Calculated properties

Formula, Space group, Case, Method, Result
rubidium sodium arsenide RbNa2As, Pmmn, (011)-oriented surface, DFT-r2SCAN, adsorption energy of intact CH4 (r²SCAN) -0.09 eV
Tl2HgCdInTa3O14, P-1, -, DD-RSH-CAM with spin-orbit coupling, calculated energy gap 2.66 eV
Pd-Pt-Zn-Pb compound PdPtZnPb, Cmcm, (010)-oriented surface, DFT-r2SCAN, E_vac − EF 3.95 eV
nickel tungstate(010) surface, P2/c, -, "HSE06, as a correction to r2SCAN+U+rVV10", IP_HSE06 7.53 eV; depth of the HSE06 conduction band edge below the vacuum level at the most stable surface 3.57 eV
w-boron arsenide, -, -, DFT-HSE06, formation enthalpy -0.10 eV atom⁻¹
B2AsP, P-4m2, -, DFT-r2SCAN, volume 12.6 Å3/atom
ordered Sn0.25Ge0.75O2, P-421m, -, DFT-r2SCAN, net magnetic moment μ 0.00 Bohr magnetons per atom
tantalum selenide TaSe, R-3m, -, r2SCAN+rVV10, bulk modulus B0 59 GPa